According to r2SCAN+U with spin-orbit coupling, OsFeO₄ [Pnc2, orthorhombic] has a canting angle of 6.00 ° and a weak moment per magnetic atom of 0.054 μB.